DFT results

Crystal; Space group; Case; Method; Remark; Result
aqueous cleavage of the Sn-O bond of Sn(OH)3-OSn(OH)2CH3 (a cluster model of a tin-oxo resist) by acid hydrolysis with H3O⁺; -; 3 extra explicit H2O, [etchant] = 1 M, hydrolysis pathway; LC-ωPBE-D3(BJ)/SMD//B3LYP-D4; "this method missed its lab check; the metal has fewer neighbors than in many solids, so may react far more easily than its film; the metal may hold too few waters; ωB97M-V's barriers on metals are below measured ones; forms with a further bridge, which can be much lower, were left out"; "Δ‡G at 25 °C (greatest increase from the reactants or any preceding local minimum) 30.3 kJ/mol; lg(k/s⁻¹) per bond from Eyring theory at 25 °C and c(etchant) = 1 mol/L 7.5"
amorphous indium zinc oxide with an atomic In:Zn ratio of 1:2; -; "O atom (bonded to 1 In and 2 Zn; 3.33 Å from the defect) at an O vacancy holding one H (charge -1; as H on metal; the missing O was bonded to 5 Zn; nearest metals Zn at 1.8 Å, Zn at 1.9 Å, Zn at 2.1 Å, Zn at 2.2 Å and Zn at 2.3 Å)"; r2SCAN; "not checked against measurements; a learned potential made the glass; it may ionize in a larger cell; metals trap two of the electrons, and in HSE06 such forms are almost never as stable as charge +1; without the cell's charged background, about 0.2 eV higher per unit of positive charge; with the core hole its sign may differ"; "initial-state O 1s core-level shift (CLS) from the mean O binding energy in the defect-free film -0.51 eV; initial-state O 1s core-level binding energy shift relative to the same atom in the defect-free structure 0.01 eV"
hexagonal Al3Ir; No. 194; isolated 0.83 nm thick (10-10) slab, 7-layer slab, Al-terminated on both sides; RPBE on rescaled r2SCAN geometries; -; density of states at the Fermi level 0.267 states/(eV atom)
cubic NbN; No. 225; (001)[100] shear loading, all other σ_ij = 0; r2SCAN; in r2SCAN the structure is unstable, or nearly so, even before it's strained; "elastic strain energy per atom at a shear strain of 11.4% 30.7 meV per atom; elastic strain energy per atom at a shear strain of 11.8% 32.7 meV per atom; elastic strain energy per atom at a shear strain of 12.2% 34.7 meV per atom; elastic strain energy per atom at a shear strain of 14% 41.5 meV per atom"
Br-modified Si(100) (13.5 Br atoms/nm² added to the clean p(2×2) buckled-dimer surface); -; recoil ejection of Si2Br5 from the surface, 1.925 eV of recoil energy imparted along the outward normal to the entire Si2Br5 moiety, attached via 1 Si–Si bond with its Si lying 3.48 Å beneath the topmost atom, 1.18 nm² simulation cell, 0 K, single run; r2SCAN molecular dynamics; may be off, as the trajectory didn't conserve energy well; "Si2Br5 displacement along the outward normal at t = 59.45 fs 0.510 angstrom; Si2Br5 displacement along the outward normal at t = 138.94 fs 1.01 angstrom; Si2Br5 displacement along the outward normal at t = 365.5 fs 1.50 angstrom; Si2Br5 displacement along the outward normal at t = 683.47 fs 2.01 angstrom; Si2Br5 displacement along the outward normal at t = 961.7 fs 2.50 angstrom; Si2Br5 displacement along the outward normal at t = 1231.97 fs 3.00 angstrom"
Si2N2O; Cmc21; B on Si's site next to a vacancy of O, in its lowest form at each charge; r2SCAN; not checked against measurements; relaxation volume ΔV_rel of the 0 charge state -4.1 Å3
nonpolar orthorhombic Pbcn HfO2 co-doped with 3.12% La on the cation sublattice and 1.56% H on the anion sublattice; -; 0 GPa, Hf31LaO63H quasirandom supercell, single configuration; PBEsol; not checked against measurements; "smallest of the three pseudocubic lattice parameters 4.932 angstrom; median of the three pseudocubic lattice parameters 5.206 angstrom; longest pseudocubic lattice constant 5.707 angstrom"
bare W(110); -; "O atom (in CO; bonded to C, and to 2 W of the surface) of reacted COS (split into CO (on W) and S (on W)), coverage 0.88 per nm²"; r2SCAN ΔSCF on r2SCAN+rVV10 geometries; "not checked against measurements; other products may be lower"; "O 1s BE shift (after adding the work function of the surface without adsorbates, reference: O attached to C in COS vapor) -3.81 eV; O 1s BE shift, initial-state part (adsorbate-free surface WF added, reference: O bonded to C in gas-phase COS) 0.29 eV; electronic relaxation part of the work-function-corrected oxygen 1s XPS shift vs. O attached to C in COS vapour (Φ of the adsorbate-free surface added) -4.10 eV"
alpha-Al2O3; R-3c; Hf on Al's site next to Hf on Al's site, charge +1, spin 1/2, about D3 symmetry, nucleus: O with 4 Al at 1.87 to 1.98 Å, 3.59 Å from the atom with the most spin, mean of 3 alike; r2SCAN on HSE06 geometries; in a test radical the isotropic part was over 25% off the all-electron value; "¹⁷O isotropic hyperfine coupling constant -1.15 MHz; anisotropic part b of the ¹⁷O hyperfine interaction (A∥ = a_iso + 2b) -0.19 MHz"
gas-phase abstraction Al(CH3CH(CH3)O)(CH3)2 + Cl → Al(CH3CH(CH2)O)(CH3)2 + HCl; -; -; collision-limit rate theory on r2SCAN-D4//ωB97X-D3(BJ); "no saddle was found, and the real rate may be far lower; the pair may be trapped as a complex"; "base-10 logarithm of an upper limit to the limiting high-pressure rate constant k_∞ in cm³ molecule⁻¹ s⁻¹ at 100 °C -9.4; base-10 logarithm of an upper limit to the limiting high-pressure rate constant k_∞ in cm³ molecule⁻¹ s⁻¹ at 200 °C -9.3; base-10 logarithm of an upper limit to the limiting high-pressure rate constant k_∞ in cm³ molecule⁻¹ s⁻¹ at 300 °C -9.3; base-10 logarithm of an upper limit to the limiting high-pressure rate constant k_∞ in cm³ molecule⁻¹ s⁻¹ at 400 °C -9.2"
cubic Sc2O3; Ia-3; F on O's site next to Zr on Sc's site, in its lowest form at each charge; HSE06; not checked against measurements; "(+/0) CTL above the VBM 4.80 eV; pressure coefficient of the energy separation from the VBM up to the (+1/0) level 13 meV/GPa; rate of change with pressure of E_C − E_T for the (+1/0) level -5 meV/GPa"
(10-10) face of beta-Si3N4 bearing 4.5 NH2 and 4.5 NH species per square nanometre; -; "surface N atom (bonded to 3 H and Si; donating an H bond to F, donating an H bond to N; level with the adsorbate-free surface's top heavy atom) beside intact adsorbed WF6, θ = 0.76 nm⁻²"; r2SCAN on r2SCAN+rVV10 geometries; a bond of the surface opens; "atoms-in-molecules (AIM) charge on N in the ground state -1.56 e; Bader charge of N with the core hole (hole charge included) -1.48 e"